Crystal, Symmetry, Method, Result
bismuth-V, -, PBEsol, DOS within ~0.2 eV of EF 0.643 states/eV per atom; average Fermi velocity 13.74 10⁵ m/s; energy relative to the Pmma phase 51.91 meV/atom
CaLa2Zr intermetallic, P-3m1, optB88-vdW, volume per atom 34.3 A^3/atom